When the reaction GeH4 → GeH3* + H* (with the H going to the surface's O) on amorphous Al2O3 with 7.2 OH per nm² (1.11 nm² cell, gas at 10 Pa) is calculated with transition-state theory on r2SCAN+rVV10 (remark: this method missed its lab check on sticking probabilities; includes a surface proton's move; one patch of a glass that a learned potential made; the product can fall back, so it assumes a further step that takes 1 s; the slab has a lower form; with estimated vibrations), the log10(net TOF / s⁻¹) at 150 °C, without competing reactions is -14.2, the log10(net TOF / s⁻¹) at 250 °C, without competing reactions is -13.7, the log10(net TOF / s⁻¹) at 350 °C, without competing reactions is -13.4 and the log10(net TOF / s⁻¹) at 450 °C, without competing reactions is -13.1. When the reaction HexSH → C6H13S* + H* (by S-H scission, opening one of the surface's Si-O bonds; HexSH = hexanethiol) on a-SiO2 (4.1 OH/nm²) (1.45 nm² surface unit cell, gas-phase pressure of 10 Pa) is calculated with transition-state theory on optB88-vdW//r2SCAN+rVV10 (remark: r2SCAN+rVV10 missed its lab check on sticking probabilities; a lower path may exist; one patch of a glass that a learned potential made; the product can fall back, so it assumes a further step that takes 1 s; the saddle covers only part of the step; the slab has a lower form; with estimated vibrations), the log10(net TOF / s⁻¹) at 150 °C, without competing reactions is -11.5, the log10(net TOF / s⁻¹) at 250 °C, without competing reactions is -11.6, the log10(net TOF / s⁻¹) at 350 °C, without competing reactions is -12.0 and the log10(net TOF / s⁻¹) at 450 °C, without competing reactions is -12.4. When the reaction MoCl5 → MoCl4* + Cl* at a full inhibitor layer of 1-hexene (bound by BuCHCH2 → C6H11* + ½ H2; 0.7 per nm²) on clean molybdenum (110) surface (1.54 nm² surface unit cell, gas-phase pressure of 10 Pa) is calculated with transition-state theory on rev-vdW-DF2//r2SCAN+rVV10 (remark: not checked against measurements; an upper limit; other bonds change too; with estimated vibrations), the log10(net TOF / s⁻¹) at 250 °C, without competing reactions is 4.1, the log10(net TOF / s⁻¹) at 400 °C, without competing reactions is 4.1 and the log10(net TOF / s⁻¹) at 550 °C, without competing reactions is 4.0. When the reaction HfCp(NMe2)3 → C11H22HfN3* + H* (by C-H scission; HfCp(NMe2)3 = (cyclopentadienyl)tris(dimethylamido)hafnium) at a full inhibitor layer of butanoic acid (bound by nPrCOOH → C4H7O2* + ½ H2; 6.3 per nm²), less one molecule per cell, on clean ruthenium (0001) surface (1.57 nm² surface unit cell, gas-phase pressure of 10 Pa) is calculated with transition-state theory on rev-vdW-DF2//r2SCAN+rVV10 (remark: not checked against measurements; from a constrained structure, not a true saddle; the final products' energy is unknown; with estimated vibrations), the log10(net TOF / s⁻¹) at 150 °C, without competing reactions is -64.5, the log10(net TOF / s⁻¹) at 250 °C, without competing reactions is -53.5 and the log10(net TOF / s⁻¹) at 350 °C, without competing reactions is -46.0. We ran transition-state theory on ωB97M-V//r2SCAN+rVV10 on the reaction N-H* + Hf(NMe2)4 → N-Hf(NMe2)3* + HNMe2 (Hf(NMe2)4 = tetrakis(dimethylamido)hafnium) at a full inhibitor layer of HCOOH (bound by HCOOH + NH2* → CHO2* + NH3; 4.3 per nm²) on amorphous Si3N4 surface with 4.3 NH2 nm⁻² and 4.3 NH nm⁻² (1.16 nm² surface unit cell, gas-phase pressure of 10 Pa) (remark: not checked against measurements; an unconfirmed saddle; its edge-sharing tetrahedra may be unusually reactive; one patch of a glass that a learned potential made; the separated products may be too high; the slab has a lower form; with estimated vibrations) and found that its log10(net TOF / s⁻¹) at 150 °C, without competing reactions is 0.1, its log10(net TOF / s⁻¹) at 250 °C, without competing reactions is -0.8 and its log10(net TOF / s⁻¹) at 350 °C, without competing reactions is -1.3. When the reaction [C8H17S]* + Ru(tmm)(CO)3 → [C8H17S]Ru(tmm)(CO)2* + CO (Ru(tmm)(CO)3 = tricarbonyl(trimethylenemethane)ruthenium) at a full inhibitor layer of 1-octanethiol (bound by OctSH → C8H17S* + ½ H2; 6.1 per nm²) on clean copper (111) surface (1.48 nm² surface unit cell, gas-phase pressure of 10 Pa) is calculated with transition-state theory on r2SCAN+rVV10 (remark: not checked against measurements; from a constrained structure, not a true saddle; the final products' energy is unknown; with estimated vibrations), the log10(net TOF / s⁻¹) at 150 °C, without competing reactions is -108.6, the log10(net TOF / s⁻¹) at 250 °C, without competing reactions is -88.0 and the log10(net TOF / s⁻¹) at 350 °C, without competing reactions is -73.9. We ran transition-state theory on r2SCAN+rVV10 on the reaction Ru(EtCp)2 → Ru(EtCp)* + EtCp* (Ru(EtCp)2 = bis(ethylcyclopentadienyl)ruthenium) on a-Ta2O5 (4.7 OH/nm²) (1.27 nm² surface unit cell, gas-phase pressure of 10 Pa) (remark: this method missed its lab check on sticking probabilities; a lower path may exist; one patch of a glass that a learned potential made; the product can fall back, so it assumes a further step that takes 1 s; the slab has a lower form; with estimated vibrations) and found that its log10(net TOF / s⁻¹) at 150 °C, without competing reactions is -30.8, its log10(net TOF / s⁻¹) at 250 °C, without competing reactions is -26.4, its log10(net TOF / s⁻¹) at 350 °C, without competing reactions is -24.6 and its log10(net TOF / s⁻¹) at 450 °C, without competing reactions is -23.3. We ran transition-state theory on r2SCAN+rVV10 on the reaction [C2H5O]* + MoCl5 → Cl* + [C2H5O]MoCl4* at a full inhibitor layer of ethanol (bound by EtOH → C2H5O* + ½ H2; 6.7 per nm²), less one molecule per cell, on bare W(110) (1.48 nm² cell, gas at 10 Pa) (remark: not checked against measurements; each molecule is taken to wait as the bound ion; from a constrained structure, not a true saddle; the adsorbed precursor is ionized, so this holds only at about one per cell; the reference layer relaxed to a lower form; the separated products may be too high; the top may be a constrained point on the way into the layer; with estimated vibrations) and found that its log10(net TOF / s⁻¹) at 250 °C, without competing reactions is 3.3, its log10(net TOF / s⁻¹) at 400 °C, without competing reactions is 4.1 and its log10(net TOF / s⁻¹) at 550 °C, without competing reactions is 4.0. We ran transition-state theory on rev-vdW-DF2//r2SCAN+rVV10 on the reaction [C4H7O]* + Ru(tmm)(CO)3 → [C4H7O]Ru(tmm)(CO)2* + CO (Ru(tmm)(CO)3 = tricarbonyl(trimethylenemethane)ruthenium) at a full inhibitor layer of butanal (bound by butanal → C4H7O* + H*; 3.8 per nm²) on bare C54-TiSi2(001) (1.57 nm² cell, gas at 10 Pa) (remark: not checked against measurements; from a constrained structure, not a true saddle; the constraint may raise the top; the slab has a lower form; with estimated vibrations) and found that its log10(net TOF / s⁻¹) at 150 °C, without competing reactions is -24.9, its log10(net TOF / s⁻¹) at 250 °C, without competing reactions is -20.6 and its log10(net TOF / s⁻¹) at 350 °C, without competing reactions is -17.6. When the reaction O-[C3H9Si]* + Ru(EtCp)2 → O-Ru(EtCp)* + [C3H9Si]EtCp (Ru(EtCp)2 = bis(ethylcyclopentadienyl)ruthenium) at a full inhibitor layer of (dimethylamino)trimethylsilane (bound by SiMe3(NMe2) + H* → SiC3H9* + C2H7N; 3.4 per nm²) on Si(100)(2×1) saturated with one OH/H pair per dimer (all OH on one side of the row) (1.18 nm² surface unit cell, gas-phase pressure of 10 Pa) is calculated with transition-state theory on HSE06-D3(BJ)//r2SCAN+rVV10 (remark: not checked against measurements; crowded by its periodic images; from a constrained structure, not a true saddle; the final products' energy is unknown; with estimated vibrations), the log10(net TOF / s⁻¹) at 150 °C, without competing reactions is -78.5, the log10(net TOF / s⁻¹) at 250 °C, without competing reactions is -64.2 and the log10(net TOF / s⁻¹) at 350 °C, without competing reactions is -54.4. When the reaction O-[C3H9Si]* + MoO2Cl2 → O-MoO2Cl* + [C3H9Si]Cl at a full inhibitor layer of (dimethylamino)trimethylsilane (bound by SiMe3(NMe2) + H* → SiC3H9* + C2H7N; 3.0 per nm²), less one molecule per cell, on hydroxylated monoclinic ZrO2(-111), with 4.5 bridging OH per nm² (1.33 nm² cell, gas at 10 Pa) is calculated with transition-state theory on ωB97M-V//r2SCAN+rVV10 (remark: not checked against measurements; with estimated vibrations), the log10(net TOF / s⁻¹) at 250 °C, without competing reactions is -0.2, the log10(net TOF / s⁻¹) at 400 °C, without competing reactions is 2.1 and the log10(net TOF / s⁻¹) at 550 °C, without competing reactions is 1.6. When the reaction O-H* + HfCpCl3 → O-Hf(C5H5)Cl2* + HCl (HfCpCl3 = trichloro(cyclopentadienyl)hafnium) at a full inhibitor layer of bis(dimethylamino)dimethylsilane (bound by SiMe2(NMe2)2 + H* → SiC4H12N* + C2H7N; 1.7 per nm²) on a-HfO2 (6.7 OH/nm²) (1.19 nm² surface unit cell, gas-phase pressure of 10 Pa) is calculated with transition-state theory on HSE06-D3(BJ)//r2SCAN+rVV10 (remark: not checked against measurements; from a constrained structure, not a true saddle; one patch of a glass that a learned potential made; with estimated vibrations), the log10(net TOF / s⁻¹) at 150 °C, without competing reactions is -7.1, the log10(net TOF / s⁻¹) at 250 °C, without competing reactions is -5.6 and the log10(net TOF / s⁻¹) at 350 °C, without competing reactions is -4.6. When the reaction N-H* + MoO2(acac)2 → N-MoO(OH)(acac)2* (MoO2(acac)2 = bis(acetylacetonato)dioxomolybdenum) on AlN(0001) with 3/4 ML NH2 and 1/4 ML NH3 on the top-layer Al atoms (1.00 nm² surface unit cell, gas-phase pressure of 10 Pa) is calculated with transition-state theory on HSE06-D3(BJ)//r2SCAN+rVV10 (remark: r2SCAN+rVV10 missed its lab check on sticking probabilities; a higher saddle may lie on the way; crowded by its periodic images; other bonds change too; the polar slab has an unscreened field; the product can fall back, so it assumes a further step that takes 1 s; with estimated vibrations), the log10(net TOF / s⁻¹) at 150 °C, without competing reactions is -8.0, the log10(net TOF / s⁻¹) at 250 °C, without competing reactions is -9.8, the log10(net TOF / s⁻¹) at 350 °C, without competing reactions is -11.0 and the log10(net TOF / s⁻¹) at 450 °C, without competing reactions is -11.8. When the reaction Ru(tmm)(CO)3 → Ru(tmm)(CO)2* + CO* (Ru(tmm)(CO)3 = tricarbonyl(trimethylenemethane)ruthenium) at a full inhibitor layer of ethanol (bound by EtOH → C2H5O* + ½ H2; 4.2 per nm²) on clean platinum (111) surface (1.67 nm² surface unit cell, gas-phase pressure of 10 Pa) is calculated with transition-state theory on r2SCAN+rVV10 (remark: not checked against measurements; from a constrained structure, not a true saddle; the reference layer relaxed to a lower form; the top may be a constrained point on the way into the layer; with estimated vibrations), the log10(net TOF / s⁻¹) at 150 °C, without competing reactions is -16.1, the log10(net TOF / s⁻¹) at 250 °C, without competing reactions is -13.4 and the log10(net TOF / s⁻¹) at 350 °C, without competing reactions is -11.5. When the reaction [C2H5O]* + Ru(EtCp)(dmpd) → dmpd* + [C2H5O]Ru(EtCp) (Ru(EtCp)(dmpd) = (2,4-dimethylpentadienyl)(ethylcyclopentadienyl)ruthenium) at a full inhibitor layer of ethanol (bound by EtOH → C2H5O* + ½ H2; 6.7 per nm²) on bare TiN(100) surface (1.78 nm² surface unit cell, gas-phase pressure of 10 Pa) is calculated with transition-state theory on optB88-vdW//r2SCAN+rVV10 (remark: not checked against measurements; from a constrained structure, not a true saddle; its electronic state is in doubt; the final products' energy is unknown; with estimated vibrations), the log10(net TOF / s⁻¹) at 150 °C, without competing reactions is -70.5, the log10(net TOF / s⁻¹) at 250 °C, without competing reactions is -57.3 and the log10(net TOF / s⁻¹) at 350 °C, without competing reactions is -48.3. We ran transition-state theory on optB88-vdW//r2SCAN+rVV10 on the reaction Hf(NMe2)4 → C8H23HfN4* + H* (by C-H scission; Hf(NMe2)4 = tetrakis(dimethylamido)hafnium) at a full inhibitor layer of aniline (bound by aniline → C6H6N* + ½ H2; 2.0 per nm²) on clean cobalt (0001) surface (1.47 nm² surface unit cell, gas-phase pressure of 10 Pa) (remark: not checked against measurements; an unconfirmed saddle; assumes that the H is carried off; the inhibitors move aside, over an unknown barrier; with estimated vibrations) and found that its log10(net TOF / s⁻¹) at 150 °C, without competing reactions is 1.1, its log10(net TOF / s⁻¹) at 250 °C, without competing reactions is -0.1 and its log10(net TOF / s⁻¹) at 350 °C, without competing reactions is -1.0.